Calculated properties

Task: estimate the r2SCAN+rVV10 result for a P4mm BaTiO3(001) ferroelectric capacitor with RuO2-terminated SrRuO3(001) top and bottom electrodes in short circuit (17 cation planes thick, ending in BaO, cubic perovskite SrRuO3 strained to fit the film, abrupt single-domain model, at the interface that the polarization points toward) (remark: not checked against measurements).
Answer: distance from the film's outermost cations to the electrode's first plane 1.98 Å, buckling of the electrode's first plane 0.03 Å, Bader charge of the nearer half of the electrode -1.78 e/nm², mean Bader charge of the film's outermost O -1.19 e and greatest height of the film's O beyond its outermost cations -0.10 Å

Q: What does r2SCAN+rVV10 give for a polar Pca2_1 Hf0.5Zr0.5O2(001) slab between the (110) faces of two molybdenum electrodes shorted together (8 cation planes thick, ordered alloy, at -2% biaxial strain, bcc Mo strained to fit the film, abrupt single-domain model, polarization counted from cubic fluorite, at the interface that the polarization points toward) (remark: not checked against measurements)?
A: The distance from the film's outermost cations to the electrode's first plane is 2.59 Å, the buckling of the electrode's first plane is 0.36 Å, the Bader charge of the nearer half of the electrode is -0.23 e/nm², the mean Bader charge of the film's outermost O is -1.26 e and the greatest height of the film's O beyond its outermost cations is 0.90 Å.

Task: estimate the r2SCAN+rVV10 result for a shorted capacitor of wurtzite AlN (0001) between SrO-ended SrVO3(001) electrodes (8 cation planes thick, cubic perovskite SrVO3 strained to fit the film, single domain, at the interface that the polarization points toward) (remark: not checked against measurements; an electrode reconstructed; an interface reacted).
Answer: distance from the film's outermost cations to the electrode's first plane 2.43 Å, buckling of the electrode's first plane 1.01 Å, Bader charge of the nearer half of the electrode -3.35 e/nm², mean Bader charge of the film's outermost N -2.41 e and greatest height of the film's N beyond its outermost cations -0.21 Å

Q: What does r2SCAN+rVV10 give for a wurtzite Al0.67Sc0.33N (0001) film sandwiched between short-circuited NbO2-terminated SrNbO3(001) electrodes (8 cation planes thick, ordered alloy with zigzag chains of the rarer cation, cubic perovskite SrNbO3 strained to fit the film, abrupt single-domain model, polarity named as it started, at the interface that the polarization points away from) (remark: not checked against measurements; the film didn't stay uniform, so its phase and any polarization are only the starting ones)?
A: The distance from the film's outermost cations to the electrode's first plane is 2.77 Å, the buckling of the electrode's first plane is 0.68 Å, the Bader charge of the nearer half of the electrode is 2.05 e/nm², the mean Bader charge of the film's outermost N is -2.04 e and the greatest height of the film's N beyond its outermost cations is 0.77 Å.

Q: What does r2SCAN+rVV10 give for a polar Pca2_1 Hf0.5Zr0.5O2(111) slab between the (0001) faces of two ruthenium electrodes shorted together (6 cation planes thick, ordered alloy, hcp Ru strained to fit the film, abrupt single-domain model, polarization counted from cubic fluorite, with 1/2 O added for each outermost cation at its top interface, polarized toward the top interface, at the interface that the polarization points toward) (remark: not checked against measurements)?
A: The distance from the film's outermost cations to the electrode's first plane is 3.05 Å, the buckling of the electrode's first plane is 0.16 Å, the Bader charge of the nearer half of the electrode is 2.97 e/nm², the mean Bader charge of the film's outermost O is -1.22 e and the greatest height of the film's O beyond its outermost cations is 1.52 Å.

Task: estimate the r2SCAN+rVV10 result for a polar Pca2_1 ZrO2(001) slab between the (0001) faces of two titanium electrodes shorted together (8 cation planes thick, hcp Ti strained to fit the film, abrupt single-domain model, polarization counted from cubic fluorite, at the interface that the polarization points toward) (remark: not checked against measurements; the film became distorted at an interface; the film reconstructed here).
Answer: distance from the film's outermost cations to the electrode's first plane 2.59 Å, buckling of the electrode's first plane 0.35 Å, Bader charge of the nearer half of the electrode 5.98 e/nm², mean Bader charge of the film's outermost O -1.42 e and greatest height of the film's O beyond its outermost cations 1.58 Å

Q: What does r2SCAN+rVV10 give for (0001)-oriented wurtzite-type Ga0.67Sc0.33N between N-terminated WN(0001) electrodes at zero bias (8 cation planes thick, ordered alloy with zigzag chains of the rarer cation, NiAs-type WN strained to fit the film, abrupt single-domain model, at the interface that the polarization points away from) (remark: not checked against measurements; an electrode reconstructed)?
A: The distance from the film's outermost cations to the electrode's first plane is 2.24 Å, the buckling of the electrode's first plane is 0.18 Å, the Bader charge of the nearer half of the electrode is -1.71 e/nm², the mean Bader charge of the film's outermost N is -1.21 e and the greatest height of the film's N beyond its outermost cations is 0.80 Å.

Task: estimate the r2SCAN+rVV10 result for a shorted MIM capacitor with a monoclinic (P21/c) ZrO2(001) dielectric and Ru(0001) electrodes (8 cation planes thick, clamped to the polar phase's lattice, twofold axis a along the polar phase's long axis, hcp Ru strained to fit the film, abrupt single-domain model, at the narrower of its two interfaces) (remark: not checked against measurements; the electrode is strained by up to 5.5%).
Answer: distance from the film's outermost cations to the electrode's first plane 2.80 Å, buckling of the electrode's first plane 0.25 Å, Bader charge of the nearer half of the electrode 0.57 e/nm², mean Bader charge of the film's outermost O -1.23 e and greatest height of the film's O beyond its outermost cations 1.09 Å

Task: estimate the r2SCAN+rVV10 result for the short-circuited TiN(111)/wz-Al0.67Sc0.33N(0001)/TiN(111) heterostructure with each electrode terminated by its Ti plane (8 cation planes thick, ordered alloy with zigzag chains of the rarer cation, rock-salt TiN strained to fit the film, abrupt single-domain model, with 1/3 N removed for each outermost cation at its top interface, polarized away from the top interface, at the interface that the polarization points away from) (remark: not checked against measurements; the electrode is strained by up to 5.6%).
Answer: distance from the film's outermost cations to the electrode's first plane 2.30 Å, buckling of the electrode's first plane 0.03 Å, Bader charge of the nearer half of the electrode 5.16 e/nm², mean Bader charge of the film's outermost N -2.13 e and greatest height of the film's N beyond its outermost cations 0.70 Å

Q: What does r2SCAN+rVV10 give for a wurtzite AlN (0001) film sandwiched between short-circuited LaO-terminated LaNiO3(001) electrodes (8 cation planes thick, cubic perovskite LaNiO3 strained to fit the film, abrupt single-domain model, at the interface that the polarization points away from) (remark: not checked against measurements; an electrode reconstructed)?
A: The distance from the film's outermost cations to the electrode's first plane is 2.88 Å, the buckling of the electrode's first plane is 0.15 Å, the Bader charge of the nearer half of the electrode is 3.16 e/nm², the mean Bader charge of the film's outermost N is -2.25 e and the greatest height of the film's N beyond its outermost cations is 0.58 Å.

Q: What does r2SCAN+rVV10 give for FE KNbO3 (tetragonal, P4mm, (001) orientation) contacted on both sides by TiC(001) electrodes shorted together (17 cation planes thick, ending in KO, rock-salt TiC strained to fit the film, abrupt single-domain model, at the interface that the polarization points away from) (remark: not checked against measurements; the electrode is strained by up to 8.1%)?
A: The distance from the film's outermost cations to the electrode's first plane is 2.62 Å, the buckling of the electrode's first plane is 1.08 Å, the Bader charge of the nearer half of the electrode is 2.16 e/nm², the mean Bader charge of the film's outermost O is -1.26 e and the greatest height of the film's O beyond its outermost cations is 0.18 Å.

Q: What does r2SCAN+rVV10 give for a short-circuited capacitor of tetragonal P4mm KNbO3(001) with Ru-terminated RuAl(001) electrodes (17 cation planes thick, ending in NbO2, CsCl-type RuAl strained to fit the film, abrupt single-domain model, at the interface that the polarization points away from) (remark: not checked against measurements; the electrode is strained by up to 5.8%)?
A: The distance from the film's outermost cations to the electrode's first plane is 2.10 Å, the buckling of the electrode's first plane is 0.00 Å, the Bader charge of the nearer half of the electrode is 0.70 e/nm², the mean Bader charge of the film's outermost O is -1.17 e and the greatest height of the film's O beyond its outermost cations is 0.02 Å.

Q: What does r2SCAN+rVV10 give for tetragonal (P4mm) PbTiO3(001) sandwiched between short-circuited Pt(001) electrodes (17 cation planes thick, ending in TiO2, at -3% biaxial strain, fcc Pt strained to fit the film, abrupt single-domain model, at the interface that the polarization points toward) (remark: not checked against measurements)?
A: The distance from the film's outermost cations to the electrode's first plane is 2.19 Å, the buckling of the electrode's first plane is 0.00 Å, the Bader charge of the nearer half of the electrode is -3.11 e/nm², the mean Bader charge of the film's outermost O is -1.20 e and the greatest height of the film's O beyond its outermost cations is -0.61 Å.

Q: What does r2SCAN+rVV10 give for the short-circuited TaC(111)/wz-AlN(0001)/TaC(111) heterostructure with each electrode terminated by its Ta plane (8 cation planes thick, rock-salt TaC strained to fit the film, abrupt single-domain model, at the interface that the polarization points away from) (remark: not checked against measurements)?
A: The distance from the film's outermost cations to the electrode's first plane is 2.68 Å, the buckling of the electrode's first plane is 0.00 Å, the Bader charge of the nearer half of the electrode is 4.34 e/nm², the mean Bader charge of the film's outermost N is -2.24 e and the greatest height of the film's N beyond its outermost cations is 0.55 Å.

Q: What does r2SCAN+rVV10 give for the Mo(110)/w-AlN(0001)/Mo(110) capacitor in short circuit (8 cation planes thick, bcc Mo strained to fit the film, abrupt single-domain model, at the interface that the polarization points toward) (remark: not checked against measurements)?
A: The distance from the film's outermost cations to the electrode's first plane is 2.58 Å, the buckling of the electrode's first plane is 0.13 Å, the Bader charge of the nearer half of the electrode is -4.04 e/nm², the mean Bader charge of the film's outermost N is -2.39 e and the greatest height of the film's N beyond its outermost cations is -0.61 Å.

Task: estimate the r2SCAN+rVV10 result for a slab of hexagonal wurtzite GaN(0001) in contact on both sides with the (0001) surface of short-circuited ruthenium electrodes (8 cation planes thick, hcp Ru strained to fit the film, abrupt single-domain model, at the interface that the polarization points away from) (remark: not checked against measurements).
Answer: distance from the film's outermost cations to the electrode's first plane 2.69 Å, buckling of the electrode's first plane 0.09 Å, Bader charge of the nearer half of the electrode 3.15 e/nm², mean Bader charge of the film's outermost N -1.47 e and greatest height of the film's N beyond its outermost cations 0.66 Å

Task: estimate the r2SCAN+rVV10 result for a slab of hexagonal wurtzite AlN(0001) in contact on both sides with the (0001) surface of short-circuited ruthenium electrodes (12 cation planes thick, hcp Ru strained to fit the film, abrupt single-domain model, at the interface that the polarization points toward) (remark: not checked against measurements).
Answer: distance from the film's outermost cations to the electrode's first plane 2.49 Å, buckling of the electrode's first plane 0.04 Å, Bader charge of the nearer half of the electrode -5.53 e/nm², mean Bader charge of the film's outermost N -2.38 e and greatest height of the film's N beyond its outermost cations -0.62 Å

Q: What does r2SCAN+rVV10 give for tetragonal (P4mm) BaTiO3(001) sandwiched between short-circuited Pt(001) electrodes (25 cation planes thick, ending in TiO2, fcc Pt strained to fit the film, abrupt single-domain model, at the interface that the polarization points toward) (remark: not checked against measurements)?
A: The distance from the film's outermost cations to the electrode's first plane is 2.00 Å, the buckling of the electrode's first plane is 0.00 Å, the Bader charge of the nearer half of the electrode is -0.39 e/nm², the mean Bader charge of the film's outermost O is -1.15 e and the greatest height of the film's O beyond its outermost cations is -0.14 Å.

Task: estimate the r2SCAN+rVV10 result for a short-circuited capacitor of tetragonal P4mm BaTiO3(001) with Rh-terminated RhAl(001) electrodes (17 cation planes thick, ending in BaO, CsCl-type RhAl strained to fit the film, abrupt single-domain model, at the interface that the polarization points away from) (remark: not checked against measurements; the electrode is strained by up to 5.7%).
Answer: distance from the film's outermost cations to the electrode's first plane 2.59 Å, buckling of the electrode's first plane 0.24 Å, Bader charge of the nearer half of the electrode 0.80 e/nm², mean Bader charge of the film's outermost O -1.24 e and greatest height of the film's O beyond its outermost cations 0.34 Å

Q: What does r2SCAN+rVV10 give for a shorted FeCAP made of (001)-oriented Pca21 Hf0.5Zr0.5O2 and (0001)-oriented, boron-terminated TiB2 electrodes (8 cation planes thick, ordered alloy, AlB2-type TiB2 strained to fit the film, abrupt single-domain model, polarization counted from cubic fluorite, at the interface that the polarization points toward) (remark: not checked against measurements; the film reconstructed here)?
A: The distance from the film's outermost cations to the electrode's first plane is 2.19 Å, the buckling of the electrode's first plane is 0.42 Å, the Bader charge of the nearer half of the electrode is -1.38 e/nm², the mean Bader charge of the film's outermost O is -1.37 e and the greatest height of the film's O beyond its outermost cations is 0.54 Å.

Task: estimate the r2SCAN+rVV10 result for a shorted capacitor of wurtzite Al0.67Sc0.33N (0001) between Al(111) electrodes (8 cation planes thick, ordered alloy with zigzag chains of the rarer cation, fcc Al strained to fit the film, abrupt single-domain model, with 1/3 H added for each outermost cation at its top interface, polarized away from the top interface, at the interface that the polarization points away from) (remark: not checked against measurements; an electrode reconstructed).
Answer: distance from the film's outermost cations to the electrode's first plane 2.60 Å, buckling of the electrode's first plane 1.02 Å, Bader charge of the nearer half of the electrode 9.35 e/nm², mean Bader charge of the film's outermost H -1.03 e, mean Bader charge of the film's outermost N -2.28 e and greatest height of the film's H beyond its outermost cations 2.54 Å

Task: estimate the r2SCAN+rVV10 result for a shorted capacitor of wurtzite Al0.67Sc0.33N (0001) between Pt(001) electrodes (8 cation planes thick, ordered alloy with zigzag chains of the rarer cation, fcc Pt strained to fit the film, abrupt single-domain model, at the interface that the polarization points toward) (remark: not checked against measurements; the electrode is strained by up to 5.8%).
Answer: distance from the film's outermost cations to the electrode's first plane 2.18 Å, buckling of the electrode's first plane 0.62 Å, Bader charge of the nearer half of the electrode -5.55 e/nm², mean Bader charge of the film's outermost N -2.13 e and greatest height of the film's N beyond its outermost cations -0.25 Å

Task: estimate the r2SCAN+rVV10 result for the Pt(111)/w-AlN(0001)/Pt(111) capacitor in short circuit (12 cation planes thick, fcc Pt strained to fit the film, abrupt single-domain model, at the interface that the polarization points away from) (remark: not checked against measurements; an electrode reconstructed).
Answer: distance from the film's outermost cations to the electrode's first plane 2.64 Å, buckling of the electrode's first plane 0.35 Å, Bader charge of the nearer half of the electrode 1.25 e/nm², mean Bader charge of the film's outermost N -1.94 e and greatest height of the film's N beyond its outermost cations 0.53 Å

Task: estimate the r2SCAN+rVV10 result for a polar Pca2_1 Hf0.5Zr0.5O2(001) slab between the (110) faces of two tungsten electrodes shorted together (8 cation planes thick, ordered alloy, at -1% biaxial strain, bcc W strained to fit the film, abrupt single-domain model, polarization counted from cubic fluorite, at the interface that the polarization points toward) (remark: not checked against measurements).
Answer: distance from the film's outermost cations to the electrode's first plane 2.56 Å, buckling of the electrode's first plane 0.32 Å, Bader charge of the nearer half of the electrode -0.12 e/nm², mean Bader charge of the film's outermost O -1.26 e and greatest height of the film's O beyond its outermost cations 0.90 Å

Task: estimate the r2SCAN+rVV10 result for the RuAl(110)/wz-GaN(0001)/RuAl(110) stack in short circuit (8 cation planes thick, CsCl-type RuAl strained to fit the film, abrupt single-domain model, at the interface that the polarization points away from) (remark: not checked against measurements; the electrode is strained by up to 7.6%).
Answer: distance from the film's outermost cations to the electrode's first plane 2.75 Å, buckling of the electrode's first plane 0.39 Å, Bader charge of the nearer half of the electrode 3.74 e/nm², mean Bader charge of the film's outermost N -1.53 e and greatest height of the film's N beyond its outermost cations 0.85 Å

Task: estimate the r2SCAN+rVV10 result for a P4mm PbTiO3(001) ferroelectric capacitor with SrO-terminated SrRuO3(001) top and bottom electrodes in short circuit (17 cation planes thick, ending in TiO2, cubic perovskite SrRuO3 strained to fit the film, abrupt single-domain model, with Zr in place of all the outermost cations at its top interface, polarized toward the top interface, at the interface that the polarization points toward) (remark: not checked against measurements).
Answer: distance from the film's outermost cations to the electrode's first plane 2.23 Å, buckling of the electrode's first plane 0.43 Å, Bader charge of the nearer half of the electrode -1.50 e/nm², mean Bader charge of the film's outermost O -1.34 e and greatest height of the film's O beyond its outermost cations -0.44 Å

Q: What does r2SCAN+rVV10 give for the NiAl(110)/wz-AlN(0001)/NiAl(110) stack in short circuit (8 cation planes thick, CsCl-type NiAl strained to fit the film, abrupt single-domain model, at the interface that the polarization points toward) (remark: not checked against measurements; the electrode is strained by up to 6.0%)?
A: The distance from the film's outermost cations to the electrode's first plane is 2.45 Å, the buckling of the electrode's first plane is 0.40 Å, the Bader charge of the nearer half of the electrode is -5.67 e/nm², the mean Bader charge of the film's outermost N is -2.40 e and the greatest height of the film's N beyond its outermost cations is -0.60 Å.

Task: estimate the r2SCAN+rVV10 result for a Pca2_1 ZrO2(111) ferroelectric capacitor with N-terminated VN(111) electrodes under short-circuit boundary conditions (6 cation planes thick, rock-salt VN strained to fit the film, abrupt single-domain model, polarization counted from cubic fluorite, at the interface that the polarization points toward) (remark: not checked against measurements; the electrode is strained by up to 6.5%; an electrode reconstructed).
Answer: distance from the film's outermost cations to the electrode's first plane 3.10 Å, buckling of the electrode's first plane 2.86 Å, Bader charge of the nearer half of the electrode -1.45 e/nm², mean Bader charge of the film's outermost O -1.27 e and greatest height of the film's O beyond its outermost cations 1.55 Å

Task: estimate the r2SCAN+rVV10 result for a shorted MFM capacitor with a Pca21 HfO2(001) ferroelectric layer and SrVO3(001) electrodes (VO2 termination) (8 cation planes thick, cubic perovskite SrVO3 strained to fit the film, abrupt single-domain model, polarization counted from cubic fluorite, at the interface that the polarization points toward) (remark: not checked against measurements; the electrode is strained by up to 7.2%; an electrode reconstructed).
Answer: distance from the film's outermost cations to the electrode's first plane 1.90 Å, buckling of the electrode's first plane 0.66 Å, Bader charge of the nearer half of the electrode -3.49 e/nm², mean Bader charge of the film's outermost O -1.28 e and greatest height of the film's O beyond its outermost cations 0.12 Å

Task: estimate the r2SCAN+rVV10 result for a short-circuited capacitor of tetragonal P4mm PbTiO3(001) with Co-terminated CoAl(001) electrodes (17 cation planes thick, ending in TiO2, CsCl-type CoAl strained to fit the film, abrupt single-domain model, at the interface that the polarization points toward) (remark: not checked against measurements).
Answer: distance from the film's outermost cations to the electrode's first plane 1.69 Å, buckling of the electrode's first plane 0.00 Å, Bader charge of the nearer half of the electrode 0.20 e/nm², mean Bader charge of the film's outermost O -1.22 e and greatest height of the film's O beyond its outermost cations -0.22 Å

Q: What does r2SCAN+rVV10 give for a polar Pca2_1 HfO2(001) slab between the (0001) faces of two rhenium electrodes shorted together (8 cation planes thick, hcp Re strained to fit the film, abrupt single-domain model, polarization counted from cubic fluorite, at the interface that the polarization points toward) (remark: not checked against measurements; the electrode is strained by up to 5.3%)?
A: The distance from the film's outermost cations to the electrode's first plane is 2.54 Å, the buckling of the electrode's first plane is 0.08 Å, the Bader charge of the nearer half of the electrode is -1.23 e/nm², the mean Bader charge of the film's outermost O is -1.23 e and the greatest height of the film's O beyond its outermost cations is 0.36 Å.

Task: estimate the r2SCAN+rVV10 result for a shorted Hf0.5Zr0.5O2-based FeCAP (Pca21 phase, (111) orientation) with Rh(111) electrodes (4 cation planes thick, ordered alloy, fcc Rh strained to fit the film, abrupt single-domain model, polarization counted from cubic fluorite, at the interface that the polarization points toward) (remark: not checked against measurements).
Answer: distance from the film's outermost cations to the electrode's first plane 2.74 Å, buckling of the electrode's first plane 0.18 Å, Bader charge of the nearer half of the electrode -1.16 e/nm², mean Bader charge of the film's outermost O -1.25 e and greatest height of the film's O beyond its outermost cations 0.78 Å